orthorhombic Ag$_{24}$Ca$_{7}$F$_{48}$Zn in Cmm2 by DFT-r2SCAN => enthalpy of formation -2.02 eV/atom
tetragonal GaSc$_{2}$Te in I4$_{1}$/amd by DFT-r2SCAN => net magnetic moment μ 0.00 Bohr magnetons per atom
monoclinic KSe$_{8}$V$_{5}$ in C2/m by DFT-r2SCAN (remark: the magnetic order is undecided) => net magnetic moment μ 0.14 Bohr magnetons per atom
(2-1-12) trigonal BiO$_{6}$RuTi surface in P312 by DFT-r2SCAN => surface energy per unit area 0.82 J/m²